Calculated properties

BaCu4Se3 [Cmcm], neutral Se vacancy (3-fold site), 32-atom cell, from the pure elements
functional: r²SCAN
formation energy: 2.5 eV